monoclinic HfO₂ in P2₁/c, Nb–N defect pair (Nb_Hf–N_O), charge -1, spin 1/2, on the O site with 4 Hf at a mean 2.20 Å, about C1 symmetry, nucleus: Nb with 6 O at 2.05 to 2.26 Å and 1 N at 2.12 Å, part of the defect and with the most spin | DD-PBE0 on HSE06 geometries (remark: transition-metal guests' couplings missed their lab check; the orbital term is left out, and may be large) | anisotropic hyperfine constant b of ⁹³Nb (A∥ = a + 2b): -102 MHz